Simulation summary

compound & space group & system & method & remark & γ_surf [J/m2] \\
\hline
V3PtN(100) surface & C2/m, No. 12 & 13.2 Å thick film & PET-OMAD-S (machine-learned potential) & - & 2.55 \\
NpAu2Si2 & I4/mmm & (100) surface, 8.3 Å film & PBEsol & - & 1.45 \\
VNi(001) surface & P4/nmm, No. 129 & 10.8 Å thick film & PBEsol+SOC & doubtful: it includes the strain energy of another functional's geometry & 3.46 \\
Zn2TaN3(100) surface & Cmc2_1, No. 36 & 4.9 Å thick film & PBEsol & - & 1.12 \\
Tl2HgSnTe4 & I-42m & (100) surface, 16.8 Å film & HSE06 & - & 0.12 \\
Ca2RuSi2(010) surface & C2/m, No. 12 & 4.3 Å thick film & PBEsol & - & 1.26 \\
orthorhombic CV2(110) surface & - & 7.1 Å thick film & LDA & doubtful: it includes the strain energy of another functional's geometry & 3.54 \\
CaPtAl & P-62m & (10-10) surface, 5.9 Å film & PBEsol & - & 1.09 \\
Pb3CdSnS5(11-20) surface & R3m, No. 160 & 6.1 Å thick film & PBEsol & - & 0.49 \\
Heusler Co2MnGa(110) surface & Fm-3m, No. 225 & 8.0 Å thick film & PBEsol & - & 2.48 \\
Mg2Cd3S4Se & Imm2 & (100) surface, 8.2 Å film & PBEsol & - & 0.48 \\
SrBiO2Br(010) surface & P2_1/m, No. 11 & 6.4 Å thick film & PBEsol+D3(BJ) & doubtful: it includes the strain energy of another functional's geometry & 0.82 \\
SrRuGe3(11-20) surface & P6_3/mmc, No. 194 & 9.2 Å thick film & MACE-MPA-0 (machine-learned potential) & - & 0.79 \\
IrNi(10-10) surface & R-3m, No. 166 & 4.6 Å thick film & vdW-DF & doubtful: it includes the strain energy of another functional's geometry & 2.66 \\
Zr2Sn(101) surface & I4/mcm, No. 140 & 6.6 Å thick film & PET-OMat-S (machine-learned potential) & - & 1.38 \\
CaZn3Ge2(100) surface & C2/m, No. 12 & 7.2 Å thick film & r²SCAN & - & 0.81 \\
Mg2SeTe & I-42d & (110) surface, 13.1 Å film & PBEsol & - & 0.42 \\
Cu2CoBr4(101) surface & I-42m, No. 121 & 4.9 Å thick film & r2SCAN+rVV10 & - & 0.24 \\
MgCu2Se2(11-20) surface & R-3m, No. 166 & 11.7 Å thick film & vdW-DF-cx & doubtful: it includes the strain energy of another functional's geometry & 0.66 \\
Ir3Rh5 & P4/mmm & (110) surface, 9.5 Å film & MACE-MPA-0 (machine-learned potential) & - & 2.58 \\
Ti2RuNiGe2(100) surface & Pmn2_1, No. 31 & 5.7 Å thick film & HSE06 & doubtful: it includes the strain energy of another functional's geometry & 2.14 \\
Hf2PtGe2 & C2/m & (010) surface, 4.0 Å film & HSE06 & doubtful: it includes the strain energy of another functional's geometry & 1.73 \\
RhIn2(311) surface & Fm-3m, No. 225 & 11.4 Å thick film & r²SCAN & - & 1.25 \\
YPtPdIn(110) surface & F-43m, No. 216 & 7.1 Å thick film & PBEsol & - & 1.17 \\
stannite Ag2CdGeSe4(100) surface & - & 11.7 Å thick film & r²SCAN & - & 0.53 \\
ZrV2Ru3(110) surface & P4/mmm, No. 123 & 8.4 Å thick film & PBEsol & - & 2.67 \\
Pd4Cu5 & I4/mmm & (110) surface, 11.3 Å film & PBEsol & - & 1.84 \\
PbTe2(001) surface & Pnnm, No. 58 & 11.8 Å thick film & PBEsol & - & 0.25 \\
ordered Mg0.4Hg0.2Zn0.4Se(11-20) surface & R3m, No. 160 & 4.1 Å thick film & HSE06 & - & 0.26 \\
AuCu3Al2(001) surface & I4_1/amd, No. 141 & 17.2 Å thick film & r2SCAN+rVV10 & - & 2.03 \\
Ba2AuSi(11-20) surface & R3m, No. 160 & 8.9 Å thick film & r²SCAN & - & 0.53 \\
CaIrCoSi2 & I-4m2 & (100) surface, 7.9 Å film & PET-OMat-S (machine-learned potential) & - & 1.73 \\